First-principles data

Crystal & Case & Theory & Remark & Result \\
\hline
amorphous HfO2 with 6.7 OH per nm² & reaction [CH3O3S]* + Hf(NMe2)4 → NMe2* + [CH3O3S]Hf(NMe2)3* (Hf(NMe2)4 = tetrakis(dimethylamido)hafnium) at a full inhibitor layer of methanesulfonic acid (bound by MeSO3H + OH* → CH3SO3* + H2O; 4.2 per nm²), less one molecule per cell,, 1.19 nm² cell & r2SCAN+rVV10 & not checked against measurements; from a constrained structure, not a true saddle; one patch of a glass that a learned potential made; the reference layer relaxed to a lower form & transition-state energy (relative to the separated reactants) -0.25 eV; activation barrier (from the adsorbed state) 0.65 eV \\
clean Ru(0001) surface & reaction [C2F3O2]* + Ru(tmm)(CO)3 → [C2F3O2]Ru(tmm)(CO)2* + CO (Ru(tmm)(CO)3 = tricarbonyl(trimethylenemethane)ruthenium) at a full inhibitor layer of CF3COOH (bound by CF3COOH → C2O2F3* + ½ H2; 6.3 per nm²), 1.57 nm² supercell & r2SCAN+rVV10 & not checked against measurements; a higher saddle may lie on the way; a spectator ligand has slipped on or left its metal & transition-state energy (relative to the separated reactants) 2.73 eV; activation barrier (from the adsorbed state) 3.09 eV \\
β-Si3N4(0001) with 6.0 OH and 6.0 NH per nm² & reaction O-[C4H12NSi]* + Hf(NMe2)4 → O-Hf(NMe2)3* + [C4H12NSi]NMe2 (Hf(NMe2)4 = tetrakis(dimethylamido)hafnium) at a full inhibitor layer of bis(dimethylamino)dimethylsilane (bound by SiMe2(NMe2)2 + H* → SiC4H12N* + C2H7N; 2.0 per nm²), less one molecule per cell,, 1.50 nm² cell & HSE06-D3(BJ)//r2SCAN+rVV10 & not checked against measurements; a structure isn't fully relaxed; from a constrained structure, not a true saddle; the slab has a lower form; the true top may be higher & transition-state energy (relative to the separated reactants) 0.74 eV; activation barrier (from the adsorbed state) 1.95 eV \\
clean W(110) surface & reaction [C2H3O2]* + HfCp(NMe2)3 → NMe2* + [C2H3O2]Hf(C5H5)(NMe2)2* (HfCp(NMe2)3 = (cyclopentadienyl)tris(dimethylamido)hafnium) at a full inhibitor layer of acetic acid (bound by AcOH → C2H3O2* + ½ H2; 7.4 per nm²), less one molecule per cell,, 1.48 nm² supercell & optB88-vdW//r2SCAN+rVV10 & not checked against measurements; from a constrained structure, not a true saddle & transition-state energy (relative to the separated reactants) 6.00 eV; activation barrier (from the adsorbed state) 6.67 eV \\
clean Mo(110) surface & reaction Si(OH)(OtBu)3 → Si(OtBu)3* + OH* (Si(OH)(OtBu)3 = tris(tert-butoxy)(hydroxy)silane), 1.12 nm² supercell & RPBE//r2SCAN+rVV10 & r2SCAN+rVV10 missed its lab check on barriers; crowded by its periodic images & transition-state energy (relative to the separated reactants) 1.40 eV \\
amorphous Al2O3 with 7.2 OH/nm² & reaction MoCl5 → MoCl4* + Cl* at a full inhibitor layer of CF3C2H4SH (bound by CF3C2H4SH + OH* → C3H4SF3* + H2O; 2.7 per nm²), less one molecule per cell,, 1.11 nm² supercell & optB88-vdW//r2SCAN+rVV10 & not checked against measurements; from a constrained structure, not a true saddle; one patch of a glass that a learned potential made; the slab has a lower form & transition-state energy (relative to the separated reactants) -0.60 eV; activation barrier (from the adsorbed state) 1.44 eV; shift of the transition-state energy by the inhibitor (inhibited less uninhibited surface, each at its best site) 0.98 eV \\
amorphous SiO2 with 4.1 OH per nm² & reaction O-H* + Ru(dmbd)(CO)3 → O-Ru(CO)3(dmbd·H)* (Ru(dmbd)(CO)3 = tricarbonyl(2,3-dimethylbutadiene)ruthenium) at a full inhibitor layer of (dimethylamino)trimethylsilane (bound by SiMe3(NMe2) + H* → SiC3H9* + C2H7N; 2.8 per nm²), 1.45 nm² cell & ωB97M-V//r2SCAN+rVV10 & not checked against measurements; a higher saddle may lie on the way; one patch of a glass that a learned potential made; the slab has a lower form & transition-state energy (relative to the separated reactants) 2.95 eV; activation barrier (from the adsorbed state) 3.59 eV \\
hydroxylated ZrO2(-111) in the monoclinic phase, with 4.5 bridging OH/nm² & reaction Ru(tmm)(CO)3 → Ru(tmm)(CO)2* + CO (Ru(tmm)(CO)3 = tricarbonyl(trimethylenemethane)ruthenium) at a full inhibitor layer of 3-hexyne (bound by hexyne + H* → C6H11*; 3.0 per nm²), 1.33 nm² supercell & rev-vdW-DF2//r2SCAN+rVV10 & not checked against measurements; from a constrained structure, not a true saddle & transition-state energy (relative to the separated reactants) 4.02 eV; activation barrier (from the adsorbed state) 4.39 eV; shift of the transition-state energy by the inhibitor (inhibited less uninhibited surface, each at its best site) 3.10 eV \\
OH-covered Cu2O(100) (5.6 bridging OH per nm²), a model for native Cu oxide & reaction O-H* + Hf(NMe2)4 → O-Hf(NMe2)3* + HNMe2 (Hf(NMe2)4 = tetrakis(dimethylamido)hafnium) at a full inhibitor layer of acetylacetone (enol) (bound by Hacac + OH* → C5H7O2* + H2O; 2.8 per nm²), 1.43 nm² supercell & rev-vdW-DF2//r2SCAN+rVV10 & not checked against measurements & transition-state energy (relative to the separated reactants) 2.01 eV; activation barrier (from the adsorbed state) 2.52 eV; reaction energy (from the separated reactants to the adsorbed products) 1.26 eV; reaction energy (from the separated reactants to the separated products) 1.09 eV \\
TiN(111) capped by 1 ML O in the next-layer N positions, with one in three O bearing H & reaction O-H* + HfCl4 → O-HfCl3* + HCl at a full inhibitor layer of trimethoxy(propyl)silane (bound by Si(nPr)(OMe)3 + H* → SiC5H13O2* + CH4O; 1.8 per nm²), 1.62 nm² supercell & rev-vdW-DF2//r2SCAN+rVV10 & not checked against measurements; an unconfirmed saddle & transition-state energy (relative to the separated reactants) 0.37 eV; activation barrier (from the adsorbed state) 0.86 eV; shift of the transition-state energy by the inhibitor (inhibited less uninhibited surface, each at its best site) 1.25 eV \\
clean Pt(111) surface & reaction MoO2Cl2 → MoO2Cl* + Cl*, 1.07 nm² supercell & optB88-vdW//r2SCAN+rVV10 & r2SCAN+rVV10 missed its lab check on barriers; a higher saddle may lie on the way; a lower path may exist; its electronic state is in doubt & transition-state energy (relative to the separated reactants) -1.11 eV \\